DFT results

At the RPBE on PBEsol geometries level, interstitial H at the 1/2⟨110⟩ 60° dislocation in aluminum (Fm-3m) (Burgers vector 1/2⟨110⟩, line along ⟨110⟩, glide plane (111), one defect per 8.5 Å of line) (remark: the same calculation in r2SCAN missed its lab check) shows an E_b to the dislocation, positive if attractive of 0.16 eV.

According to GGA-PBEsol, Ca-substituted polar orthorhombic Hf0.5Zr0.5O2 with Ca on 3.12% of cation sites and 1.56% of the O sites vacant to compensate it ((001) film at -3% biaxial strain, one quasi-random Zr16Hf15CaO63 cell) (remark: not checked against measurements) has an a of 5.088 angstrom, a unit-cell edge b of 4.888 angstrom and a lattice constant c of 5.187 angstrom.